Simulation summary

SiH3 adsorbed on Si-terminated CoSi2(111) carrying 3.4 preadsorbed C2H5C5H4 per nm², 1.49 nm² surface supercell
functional: rev-vdW-DF2
remark: the surface itself rearranges; the layer has a lower arrangement that the search missed
shortest interfacial Si–Co bond, adsorbate Si to surface Co: 2.34 Å
shortest bond from adsorbate Si to surface Si: 2.76 Å
longest Si-H bond length in the adsorbate: 1.52 Å